Simulation summary

| Formula | Space group | System | Theory | Remark | Energy of formation [eV] |
|---|---|---|---|---|---|
| rock-salt tantalum carbide | Fm-3m, No. 225 | point defect C_i⁰, 32-atom supercell, Ta-rich conditions | GGA-PBE | doubtful: it includes the strain energy of another functional's geometry | 7.32 |
| L21 NbRu2Al | - | point defect Ru_Al⁰, 32-atom host supercell, chemical potentials taken from the elemental phases | r²SCAN | - | 3.77 |
| NaSb2 | Fd-3m, No. 227 | point defect V_Na⁰, 48-atom supercell, Sb-rich conditions | r²SCAN | doubtful: the cell's symmetry or starting geometry may have kept it from a lower structure | 0.83 |
| Ni4Al3Sn | Im-3m, No. 229 | point defect V_Sn⁰, 32-atom host supercell, chemical potentials taken from the elemental phases | LAK | doubtful: it includes the strain energy of another functional's geometry | 0.50 |
| 1T-hafnium disulfide | - | point defect S_i⁰, biaxially strained by -3% in the (0001) plane, supercell of 27 atoms, hafnium-rich | PBE+D3(BJ) | - | 4.59 |
| cobalt disilicide | I4/mmm, No. 139 | point defect Co_i⁰, biaxially strained by -1.2% in the (001) plane, supercell of 24 atoms, silicon-rich | SCAN | doubtful: it includes the strain energy of another functional's geometry | 0.61 |
| Nb2CO | R-3m | neutral N interstitial, 28-atom cell, from the pure elements | r²SCAN | doubtful: it includes the strain energy of another functional's geometry | 0.63 |
| TiAl3O6 | R3, No. 146 | point defect V_Al⁰ (site 3 of 3), 40-atom host supercell, chemical potentials taken from the elemental phases | r2SCAN+D3(BJ) | doubtful: it includes the strain energy of another functional's geometry | 1.38 |
| La2Al3Si | P-6m2, No. 187 | point defect C_i⁰, 24-atom host supercell, chemical potentials taken from the elemental phases | PET-OMat-S (machine-learned potential) | - | 1.10 |
| Ta3TiC4 | Pmmm | neutral Ti-on-Ta antisite (site 1 of 2), 32-atom cell, from the pure elements | PW91 | doubtful: it includes the strain energy of another functional's geometry | -0.82 |
| Pb5S3Se2 | C2/m | neutral Pb vacancy (site 3 of 3), 30-atom cell, from the pure elements | GGA-PBE | doubtful: it includes the strain energy of another functional's geometry | 2.09 |
| WMoSi4 | Cmmm, No. 65 | point defect V_W⁰, 48-atom host supercell, chemical potentials taken from the elemental phases | GGA-PBEsol | doubtful: it includes the strain energy of another functional's geometry | 3.24 |
| SnSiO4 | P-421m | neutral O vacancy (next to 2 Si and 1 Sn), 24-atom cell, from the pure elements | SevenNet-l3i5 (machine-learned potential) | - | 3.79 |
| CdMg2O3 | I-4m2, No. 119 | point defect Cd_i⁰, 30-atom host supercell, chemical potentials taken from the elemental phases | GGA-PBE | - | 3.87 |
| Zn4SnSiO8 | I-4, No. 82 | point defect V_O⁰ (next to 1 Si), 28-atom host supercell, chemical potentials taken from the elemental phases | MACE-MPA-0 (machine-learned potential) | - | 5.30 |
| Ni3Zn2Al | P4/mmm, No. 123 | point defect V_Ni⁰ (14-fold site), 24-atom host supercell, chemical potentials taken from the elemental phases | SevenNet-0 (machine-learned potential) | - | 0.82 |
| TiCoGe | P31m | neutral B interstitial, 27-atom cell, from the pure elements | r²SCAN | doubtful: it includes the strain energy of another functional's geometry | 1.24 |
| Mg3Cd3S5Se | P3m1, No. 156 | point defect H_i⁰, 36-atom host supercell, chemical potentials taken from the elemental phases | GGA-PBEsol | doubtful | 1.33 |
| SnSiGe2 | Pmm2, No. 25 | point defect Li_i⁰, 32-atom host supercell, chemical potentials taken from the elemental phases | GGA-PBE | doubtful: it includes the strain energy of another functional's geometry | 0.06 |
| SiGe5N8 | Pm, No. 6 | point defect V_Ge⁰ (site 1 of 5), 28-atom host supercell, chemical potentials taken from the elemental phases | GGA-PBE | - | 8.68 |
| MnGa4 | Im-3m, No. 229 | point defect V_Ga⁰, 30-atom supercell, Mn-rich conditions | MACE-MPA-0 (machine-learned potential) | - | 1.18 |
| hafnium nitride | I4/mmm, No. 139 | point defect V_N⁰, biaxially strained by -1% in the (001) plane, supercell of 32 atoms, hafnium-rich | GGA-PBE | doubtful: it includes the strain energy of another functional's geometry | -0.42 |
| Ti4InAlC2 | P-6m2, No. 187 | point defect V_In⁰, 32-atom host supercell, chemical potentials taken from the elemental phases | LDA | - | 2.54 |
| Si2CGe | P-4m2, No. 115 | point defect V_Ge⁰, 32-atom host supercell, chemical potentials taken from the elemental phases | PET-MAD-S 1.6 (machine-learned potential) | - | 0.19 |